{"formula": "RuSi", "sg": "Pm-3m", "case": "Os migration by the interstitial mechanism", "xc": "r2SCAN", "remark": "not checked against measurements", "barrier to long-range 3D migration [eV]": 1.00, "transition-state solution energy of Os, highest saddle, vs. elemental bulk Os [eV]": 8.88, "E_int − E_min, with E_int for the true interstitial and E_min for the lowest-energy form, on a host site [eV]": 0.32, "diffusion barrier between interstitial sites, excluding paths that rest on a host atom's site [eV]": 0.67}